Computed values

Crystal; Symmetry; Case; Method; Result
TaMoC; P4/nmm; -; r²SCAN; "density ρ 12.44 g cm⁻³; E_coh 7.53 eV/atom; DOS at the Fermi level 0.558 per eV per atom"
orthorhombic Ti3Ru2Ir3Si2O20; Cmm2; -; r2SCAN+U; "shear elastic modulus 125 GPa; modulus of elasticity in tension 324 GPa"
(010) orthorhombic ordered Cd0.5Zn0.5S surface; Pmc21; -; r²SCAN; surface energy γ 0.5 J m⁻²
V2Ni3Si; P63/mmc; double counting: fixed, bands: pbesol, kelvin: 600; PBEsol+DMFT at 600 K with a fixed double counting, paramagnetic; "DMFT bandgap E_g in the PM phase 0.0 eV; DMFT mass enhancement 1.87; electronic specific heat coefficient γ per formula unit from dynamical mean-field theory 51.9 mJ/(mol K²); max. long-lived local moment m_z (DMFT, PM phase) 1.03 Bohr magnetons; maximum DMFT instantaneous local moment √⟨m_z²⟩ 2.14 Bohr magnetons"
orthorhombic Ce2Mn3CoB12; Pmm2; -; r²SCAN; theoretical band gap 0.0 eV
BeSiBN3; C222; -; HSE; theoretical E_g (direct) 4.78 eV
orthorhombic YBiIrSe5; Pmn21; -; r2SCAN+rVV10; V/N 25 Å3/atom
orthorhombic YSc5Fe10Be2; Imm2; -; r²SCAN; V/N 15 Å3/atom